Within GGA-PBEsol, the band of the Si-H stretch of SiH bonded to three Si (one mode per cell) at the reacting site after the step Si2H6(g) → Si2H5* + H* (at two bonded surface atoms (bare Si and bare Si)) on otherwise H-saturated Si(110) surface (1.3 nm² cell) (remark: the product may have lower forms) is found to have a harmonic frequency of 2078 cm^-1. Within PBEsol at r²SCAN's lattice, a nearest-neighbor Al_{Si}–H_{i} pair in 4H-CSi (4H polytype, charge 0, Cs symmetry, local vibrational mode: the 2nd highest of 4, a bend or wag of H across its bond to C) is found to have a harmonic vibrational frequency of 1398 cm^-1. A nearest-neighbor B_{Si}–K_{i} pair in alpha-quartz O2Si (charge 0, C1 symmetry, local vibrational mode: the 2nd highest of 2, in a phonon gap) was studied in PBEsol at r²SCAN's lattice (remark: its lab check passed, but had no case like this; the structure may be metastable in r2SCAN; may lie within the host's longitudinal optical band), where its harmonic vibrational frequency equals 894 cm^-1. Within GGA-PBEsol, the band of the O-H stretch of hydrogen-bonded OH bonded to two Hf (one mode per cell) at the reacting site before the step Mo(CO)6 → Mo(CO)5* + CO on hydroxylated (-111) surface of monoclinic HfO2 with 2.3 terminal OH/nm² and 2.3 bridging OH/nm² (1.3 nm² cell) (remark: such values missed their lab check in r2SCAN+rVV10) is found to have a harmonic frequency of 2687 cm^-1. Within GGA-PBEsol, the band of the O-H stretch of hydrogen-bonded OH bonded to three Zn (4 modes per cell) on hydroxylated (10-10) face of wurtzite-phase ZnO with singly coordinated OH at 3.0 nm⁻², bridging OH at 3.0 nm⁻² and molecular H2O at 3.0 nm⁻² (1.3 nm² cell) (remark: such values missed their lab check in r2SCAN+rVV10) is found to have an intensity-weighted mean harmonic frequency of 2866 cm^-1. Within rev-vdW-DF2, the band of the C-H stretch of CH bonded to two C and Hf (5 modes per cell) at the reacting site after the step N-H* + HfCp(NMe2)3 → N-Hf(C5H5)(NMe2)2* + HNMe2 on β-Si3N4(0001) functionalized with NH2 at 6.0/nm² and NH at 6.0/nm² (1.5 nm² cell) (remark: such values missed their lab check in r2SCAN+rVV10; the product may have lower forms) is found to have an intensity-weighted mean harmonic frequency of 3148 cm^-1. Within ωB97X-D3(BJ), gaseous HfHCl2⁺ (singlet, cation of: dichlorohydridohafnium) is found to have a harmonic frequency ω_1 (of 6 modes, lowest first) of 103 cm^-1, a harmonic frequency ω_2 (of 6 modes, lowest first) of 350 cm^-1, a harmonic frequency ω_3 (of 6 modes, lowest first) of 440 cm^-1, a harmonic frequency ω_4 (of 6 modes, lowest first) of 460 cm^-1, a harmonic frequency ω_5 (of 6 modes, lowest first) of 572 cm^-1 and a harmonic frequency ω_6 (of 6 modes, lowest first) of 1814 cm^-1. A nearest-neighbor C_{Al}–F_{O} pair in sapphire (Al2O3) (charge 0, C1 symmetry, local vibrational mode: the 2nd highest of 2) was studied in RPBE at r²SCAN's lattice (remark: its lab check passed, but had no case like this; may lie within the host's longitudinal optical band), where its harmonic vibrational frequency equals 883 cm^-1. gaseous TeO3 (name: tellurium trioxide) was studied in ωB97X-D3(BJ), where its harmonic frequency ω_1 (of 6 modes, lowest first) equals 189 cm^-1, its harmonic frequency ω_2 (of 6 modes, lowest first) equals 261 cm^-1, its harmonic frequency ω_3 (of 6 modes, lowest first) equals 263 cm^-1, its harmonic frequency ω_4 (of 6 modes, lowest first) equals 884 cm^-1, its harmonic frequency ω_5 (of 6 modes, lowest first) equals 939 cm^-1 and its harmonic frequency ω_6 (of 6 modes, lowest first) equals 939 cm^-1. Within GGA-PBEsol, the band of the O-H stretch of OH bonded to Ge (3 modes per cell) at the reacting site before the step O-H* + Hf(NEtMe)4 → O-Hf(NEtMe)3* + HNEtMe on Ge(100)-(2×1), with one OH and one H on each dimer, and every OH on the same side of the row (1.3 nm² cell) is found to have an intensity-weighted mean harmonic frequency of 3655 cm^-1. A nearest-neighbor C_{O}–V_{O} pair in cubic In2O3 (charge 0, C1 symmetry, local vibrational mode: the only one found about its light atoms) was studied in HSE06 at r²SCAN's lattice (remark: its lab check passed, but had no case like this; the defect has a further local mode, which wasn't calculated), where its harmonic vibrational frequency equals 751 cm^-1. Within HSE06 at r²SCAN's lattice, a nearest-neighbor Sc_{Ga}–H_{i} pair in wurtzite GaN (P6_3mc, no. 186) (charge +1, Cs symmetry, local vibrational mode: the 2nd highest of 5, a bend or wag of H across its bond to N) is found to have a harmonic vibrational frequency of 1008 cm^-1.